Calculated properties

trigonal SrB12H12 (space group P31c), electrons in the conduction band / HSE06 + SOC / 600 K Seebeck coefficient when doped to 1e+18 carriers per cubic centimeter -741 μV K⁻¹ / 600 K Seebeck coefficient when doped to 1e+19 carriers per cubic centimeter -543 μV K⁻¹ / 600 K Seebeck coefficient when doped to 1e+20 carriers per cubic centimeter -351 μV K⁻¹ / 600 K Seebeck coefficient when doped to 1e+21 carriers per cubic centimeter -185 μV K⁻¹